Simulation summary

Q: What does r2SCAN shifted to the HSE06 gap give for F1 N1 Np1 [Pmmn, #59]?
A: The n_a(589 nm) is 3.52, the RI at 589 nm (along b) is 3.53 and the n (E ∥ c, λ = 589 nm) is 2.74.